Simulation summary

Calculations on BaLaBi2Sb2 in Cm with DFT-PBE yield an average distance from the La site to its 10 nearest neighbors of 3.528 Å.